Computed values

Formula  Case  Functional  Remark  Result
bare amorphous HfO2  etch step CH3F(g) → CH3 (on 1 O) + F (on 1 Hf), with the surface's O-Hf formed, and Hf-O parted (CH3F breaking its C-F bond), 1.19 nm² cell  HSE06-D3(BJ)//r2SCAN+rVV10  not checked against measurements; one patch of a glass that a learned potential made  E(TS) − E(adsorbed state) 1.25 eV; E_TS relative to the separated reactants 0.30 eV; reverse barrier 2.20 eV
bixbyite In2O3  Sn_In-Va_In, on the In site with 6 O neighbours at a mean 2.18 Å and the In site with 6 O neighbours at a mean 2.19 Å, net spin 1 μB at charge -1 and 0 μB at charge -2, in a metastable form at charge -2  HISS  one charge is never the lowest (negative U); such barriers missed their lab check, and real ones can be far lower  height of the crossing point above the initial-state minimum in the configuration coordinate diagram, electron capture at q = -1 0.00 eV; ΔE_b for e⁻ capture (Marcus), initial charge state -1 0.01 eV
MoCp2Cl2 adsorbed on Mo(110) precovered with 11.4 O per nm²  1.75 nm² cell  rev-vdW-DF2  the layer has a lower arrangement that the search missed  minimum adsorbate–surface Cl–Mo distance 2.50 Å; longest molybdenum-carbon bond length in the adsorbate 2.42 Å; largest C-C bond length inside the adsorbate 1.44 Å; longest molybdenum-chlorine bond length in the adsorbate 2.53 Å
amorphous In-Ga-Zn-O (In:Ga:Zn = 3:2:1)  O atom (bonded to 3 In and 1 Zn; 2.80 Å from the defect) at an O vacancy holding two H (charge 0; as two H on metals; the missing O was bonded to 2 In, 1 Ga and 1 Zn; nearest metals Zn at 1.7 Å, Ga at 2.0 Å, In at 2.8 Å, In at 2.8 Å and In at 3.2 Å)  r2SCAN  such values missed their lab check; a learned potential made the glass; includes a lasting rearrangement of the glass; the sign means little, as η is near 1  ¹⁷O quadrupole coupling C_Q (eQV_zz/h) 1.89 MHz; asymmetry η_Q of the quadrupole coupling tensor 0.94